Calculated properties

crystal; symmetry; system; theory; remark; result
niobium disilicide; P6_222; Ge(i) defect; RPBE on r2SCAN geometries; "not checked against measurements; it pushes an atom of Si off its site"; dissolution energy of Ge, referenced to bulk Ge 3.64 eV
α-Ga2O3 (R-3c) containing 2.6×10²¹ cm⁻³ substitutional F on O sites (4.17% site fraction); -; periodic array of neutral dopants, at the undoped r2SCAN lattice, no spin-orbit coupling; TASK on r2SCAN geometries; not checked against measurements; E_F − E_C (undoped host with the same number of electrons in jellium) 1.740 eV
Al,P-codoped polar orthorhombic Hf0.5Zr0.5O2 (Pca2₁) with 3.12% Al and 3.12% P on the cation sites; -; stress-free, one quasi-random Hf15Zr15AlPO64 cell, single domain, axis 1 the long one and 3 along the polarization as counted from fluorite; r2SCAN+rVV10; not checked against measurements; "stiffness tensor element c44 77 GPa; stiffness tensor element c55 64 GPa; stiffness tensor element c66 100 GPa"
gas-phase ion-pair formation e⁻ + Mo(NtBu)Br → MoBr⁻ + NtBu⁺ (rearranged) + e⁻; -; -; CCSD(T)//ωB97X-D3(BJ); "not checked against measurements; some of this molecule's thresholds have a large triples correction"; E_th (thermochemical, 0 K) 9.72 eV
monoclinic HfO2; P21/c; Mg on Hf's site next to S on O's site, charge +1, spin 1/2, on the O site with 3 Hf at a mean 2.08 Å, about C1 symmetry, nucleus: O with 1 S at 1.61 Å, 2 Hf at 2.15 to 2.31 Å and 1 Mg at 2.47 Å, 1.61 Å from the atom with the most spin; HSE06; this charge is never the stable one; "Fermi contact hyperfine coupling a_iso of ¹⁷O -11.1 MHz; ¹⁷O anisotropic HFCC A_aniso (A∥ = A_iso + 2A_aniso) -20.4 MHz; ¹⁷O quadrupolar coupling constant C_Q -8.89 MHz; EFG asymmetry parameter η 0.48; site spin magnetisation (Voronoi-cell integration) 0.112 electrons; net s-electron spin within the atom's projector augmented-wave sphere 0.002 electrons"
amorphous InGaZnO4; -; "In atom (neighbours O at 2.04, 2.13, 2.13, 2.16, 2.28 and 2.65 Å; nearest metal Ga at 2.93 Å; 6.49 Å from the defect) at an O vacancy holding one H (charge 0; as H on metal; the missing O was bonded to 3 In and 1 Zn; nearest metals Zn at 1.8 Å, In at 2.2 Å, In at 2.4 Å, In at 2.6 Å and Zn at 3.0 Å)"; HSE06 on r2SCAN geometries; "a learned potential made the glass; it may ionize in a larger cell; this form is never the stable one in HSE06"; "s-channel spin population in the atom's projector augmented-wave sphere 0.002 electrons; p-orbital spin population in the atom's PAW sphere 0.001 electrons; n_d↑ − n_d↓ in the atom's PAW sphere 0.000 electrons"
low quartz (silica); -; (Zr(Si) + V(Si)) complex, net spin 0 μB at charge 0 and 1 μB at charge -1; DD-r2SCAN; "a lower electronic state was found; such values missed their lab check"; "Franck–Condon energy E_FC in final charge state 0, from the ground-state geometry of initial charge state -1 3.39 eV; Franck–Condon energy E_FC in final charge state -1, from the ground-state geometry of initial charge state 0 5.82 eV"
Si(100)-(2×1), with one Br on each dimer atom; -; etch step (*Si)2(*SiBr)SiBr + H(g) → (*Si)(*SiBr)SiHBr + *Si• (H• breaking the Si-Si back bond), 1.18 nm² cell; HSE06-D3(BJ)//r2SCAN+rVV10 with a ωB97M-V cluster correction; "r2SCAN+rVV10 missed its lab check on barriers; semilocal DFT tends to lower or remove radicals' barriers; the saddle may be that of another motion"; "intrinsic activation energy (relative to the adsorbed reactant) 0.08 eV; transition-state energy vs. reactants at infinite separation 0.08 eV; barrier height for the reverse reaction 0.86 eV; effective activation energy E_a,eff (largest uphill climb from any state to a later one) 0.08 eV"